Computed values

LAK on r2SCAN geometries predicts that an O atom (neighbours Ga at 1.85 Å (which has 4 O), Zn at 2.07 Å (5 O), In at 2.12 Å (4 O); 3.01 Å from the defect) at an O vacancy (charge 0; the missing O was bonded to 3 In and 1 Ga; nearest metals Ga at 1.7 Å, In at 1.9 Å, In at 2.4 Å, In at 2.9 Å and In at 3.5 Å) in amorphous InGaZnO_x (In/Ga/Zn molar ratio 10/1/1) (remark: such values missed their lab check; a learned potential made the glass) has a quadrupole coupling C_Q of ¹⁷O of -3.73 MHz and a field-gradient asymmetry η of 0.85.

LAK on r2SCAN geometries gives an O atom (bonded to 4 Zn at 1.93 to 2.00 Å) in In-Zn-O in the amorphous phase (In:Zn at. ratio 1:3) (defect-free, quenched sample 7) (remark: such values missed their lab check; a learned potential made the glass) a quadrupole coupling C_Q of ¹⁷O of -1.53 MHz.

LAK on r2SCAN geometries gives an O atom (bonded to 2 In and 1 Ga; 3.50 Å from the defect) at an O vacancy (charge +2; the missing O was bonded to 1 In and 2 Ga; nearest metals In at 2.3 Å, Ga at 2.3 Å, Ga at 2.4 Å, In at 2.9 Å and In at 3.4 Å) in amorphous InGaZnO_x (In/Ga/Zn molar ratio 3/2/1) (remark: such values missed their lab check; a learned potential made the glass; includes a lasting rearrangement of the glass) a quadrupole coupling C_Q of ¹⁷O of 4.02 MHz.

HSE06 on r2SCAN geometries gives an O atom (bonded to 3 In and 1 Ga; 3.02 Å from the defect) at interstitial H (charge -1; as a hydroxyl; nearest metals In at 2.4 Å, In at 2.5 Å, In at 2.5 Å, In at 2.9 Å and Ga at 3.2 Å) in In-Ga-O in the amorphous phase (In:Ga at. ratio 2:1) (remark: such values missed their lab check; a learned potential made the glass; it may ionize in a larger cell; metals trap two of the electrons, and in HSE06 such forms are almost never as stable as charge +1; includes a lasting rearrangement of the glass) a quadrupole coupling C_Q of ¹⁷O of -2.52 MHz.

LAK on r2SCAN geometries gives an O atom (bonded to 2 Ga and 2 Zn at 1.87 to 2.25 Å) in Ga-Zn-O in the amorphous phase (Ga:Zn at. ratio 1:2) (defect-free, quenched sample 7) (remark: such values missed their lab check; a learned potential made the glass) a quadrupole coupling C_Q of ¹⁷O of -3.78 MHz.

HSE06 on r2SCAN geometries predicts that an O atom (bonded to 1 In and 3 Zn; 3.13 Å from the defect) at interstitial H (charge -1; as H on metal; nearest metals Zn at 1.9 Å, In at 1.9 Å, Zn at 1.9 Å, Zn at 3.2 Å and Zn at 3.2 Å) in In-Zn-O in the amorphous phase (In:Zn at. ratio 1:2) (remark: such values missed their lab check; a learned potential made the glass; usually not the lowest form at this charge; includes a lasting rearrangement of the glass; the sign means little, as η is near 1) has a quadrupole coupling C_Q of ¹⁷O of -2.86 MHz.

HSE06 on r2SCAN geometries gives an O atom (bonded to 3 Ga; 3.43 Å from the defect) at an O vacancy (charge 0; the missing O was bonded to 3 Ga; nearest metals Ga at 2.1 Å, Ga at 2.1 Å, Ga at 2.3 Å, Ga at 3.0 Å and Ga at 3.2 Å) in amorphous Ga2O3 (remark: such values missed their lab check; a learned potential made the glass) a quadrupole coupling C_Q of ¹⁷O of 6.51 MHz.

LAK on r2SCAN geometries gives an O atom (neighbours In at 2.06 Å (which has 4 O), In at 2.21 Å (6 O), In at 2.24 Å (5 O), In at 2.25 Å (6 O); 2.52 Å from the defect) at an O vacancy (charge +2; the missing O was bonded to 3 In and 1 Zn; nearest metals Zn at 2.2 Å, In at 2.4 Å, In at 2.5 Å, In at 2.6 Å and In at 3.0 Å) in amorphous InGaZnO_x (In/Ga/Zn molar ratio 5/1/3) (remark: such values missed their lab check; a learned potential made the glass) a quadrupole coupling C_Q of ¹⁷O of -1.72 MHz and a field-gradient asymmetry η of 0.69.